Computed values

formula; space group; system; method; remark; surface energy per unit area [J m-2]; expt.
Mo₂Nb₃W(001) surface; Imma, #74; 20.3 Å thin film; DFT-HSE06; doubtful: it includes the strain energy of another functional's geometry; 2.99; -
C₅Hf₄Nb(100) surface; I4/m, #87; 3.6 Å thin film; r2SCAN+SOC; doubtful: it includes the strain energy of another functional's geometry; 2.77; -
Fe₂Mg(101̄0) surface; P6₃/mmc, #194; 4.1 Å thin film; DFT-PBEsol; -; 1.70; -
CaGePt₂Si(100) surface; P4/nmm, #129; 8.5 Å thin film; DFT-PBEsol; -; 1.07; -
BaSiSr(100) surface; Pnma, #62; 12.6 Å thin film; BLYP; -; 0.35; -
Ni₃Se₄Te₂(010) surface; C2/m, #12; 7.3 Å thin film; SOGGA; doubtful: it includes the strain energy of another functional's geometry; 0.75; -
Ag₄AlZn₅(110) surface; P4/mmm, #123; 7.9 Å thin film; DFT-PBEsol; -; 1.14; -
In₂MgP₂(101̄0) surface; P6₃/mmc, #194; 10.2 Å thin film; DFT-HSE06; doubtful: it includes the strain energy of another functional's geometry; 1.22; -
MgPdAuZn; F-43m; (110) surface, 13.3 Å film; DFT-PBEsol; -; 1.14; -
CaH₄Pt(100) surface; Immm, #71; 5.8 Å thin film; DFT-HSE06; -; 0.63; -
AgBS₂(001) surface; C2/c, #15; 4.6 Å thin film; DFT-HSE06; -; 0.22; -
AlAu(100) surface; Pnma, #62; 6.2 Å thin film; SevenNet-0 (machine-learned potential); -; 0.74; -
AlCo₂Mo(110) surface; P4/mmm, #123; 3.8 Å thin film; PET-OMat-S (machine-learned potential); -; 2.40; -
Ge₆Ir₄La(001) surface; I4̄2m, #121; 4.5 Å thin film; DFT-r2SCAN; -; 1.30; -
hcp elemental tin(112̄0) surface; P6₃/mmc, #194; 6.7 Å thin film; DFT-PBEsol; -; 0.35; Sn (phase not stated): mean surface energy 0.68 J/m² (at melting point)
Au₃GaSn(001) surface; P2₁/m, #11; 8.6 Å thin film; DFT-r2SCAN; -; 0.61; -
Rb₂CrCl₄ (dirubidium chromium tetrachloride); I4/mmm, #139; (100) slab, 9.9 Å thin film; TM; doubtful: it includes the strain energy of another functional's geometry; 0.25; -
Hg5SeTe4; I-4; (100) surface, 20.3 Å film; PET-OMAD-S (machine-learned potential); -; 0.25; -
ScPdAuZn; F-43m; (110) surface, 9.0 Å film; DFT-HSE06; doubtful: it includes the strain energy of another functional's geometry; 1.13; -
Ge₂Hf₂Ni(010) surface; C2/m, #12; 3.9 Å thin film; DFT-PBEsol; -; 2.08; -
In₃Ir₂Mg₃Pt(101̄0) surface; P6̄2m, #189; 13.2 Å thin film; PET-OMat-S (machine-learned potential); -; 0.99; -
AsC₂SnTa₄(112̄0) surface; P6̄m2, #187; 8.1 Å thin film; rev-vdW-DF2; doubtful: it includes the strain energy of another functional's geometry; 2.45; -
Cr₂V(001) surface; I4/mmm, #139; 12.9 Å thin film; DFT (LDA); doubtful: it includes the strain energy of another functional's geometry; 4.26; -
O₃VZn(001) surface; Pnma, #62; 7.5 Å thin film; AM05; doubtful: it includes the strain energy of another functional's geometry; 1.13; -